diamond-cubic Ge (space group Fd-3m), Cu on Ge's site, at the measured lattice, charge 0, spin 1/2, about Cs symmetry, nucleus: Ge with 4 Ge at 2.45 to 2.46 Å, 6.17 Å from the atom with the most spin, mean of 2 alike / PBEsol on HSE06 geometries (remark: probably depends on the cell's size; sensitive to the k-mesh; rough, as it's sensitive to the k-mesh; the isotropic part lacks core polarization) / isotropic ⁷³Ge hyperfine constant -3.40 MHz / uniaxial part (A∥ − A_iso)/2 of the Ge-73 hyperfine tensor -1.63 MHz
argutite (GeO2), Hg_Ge, charge +1, spin 1/2, about D2h symmetry, nucleus: Ge with 6 O at 1.83 to 1.91 Å, 3.5 Å from the atom with the most spin, mean of 4 alike / DFT-HSE06 (remark: the isotropic part lacks core polarization) / isotropic ⁷³Ge hyperfine constant 4.76 MHz / uniaxial part (A∥ − A_iso)/2 of the Ge-73 hyperfine tensor -0.35 MHz
zinc-blende Si0.5Ge0.5, P_Ge-P_Si associate, an ordered alloy, charge +1, spin 1/2, about C3v symmetry, nucleus: Ge with 4 Si at 2.40 Å, 6.19 Å from the atom with the most spin, mean of 3 alike / DD-PBE0 on HSE06 geometries (remark: rough, as it's sensitive to the k-mesh; the isotropic part lacks core polarization) / isotropic ⁷³Ge hyperfine constant -9.68 MHz / uniaxial part (A∥ − A_iso)/2 of the Ge-73 hyperfine tensor -0.66 MHz